| Formula | Symmetry | System | Method | Remark | Result |
|---|---|---|---|---|---|
| triclinic CuGa2S3I | P1 | - | DFT-PBEsol | doubtful: it relaxed to a cell whose proportions differ from the given one's by over 8% | V/N 22 Å³ per atom |
| orthorhombic PdGeS3 | Cmc21 | two-dimensional (2D) nanosheet, 3 layers thick | HSE12 | doubtful: the cell may not be fully relaxed | ionization potential 6.4 eV |
| double perovskite In2MnNiO6 (010) | - | 10.6 Å slab | PBEsol+U | - | electron affinity (EA) 5.1 eV |
| monoclinic Co2NiAgAl4 | C2/m | Ir_{Co} center, on 1 of 8 sublattice sites | DFT (LDA) | doubtful: it includes the strain energy of another functional's geometry | substitution energy E_sub -0.6 eV |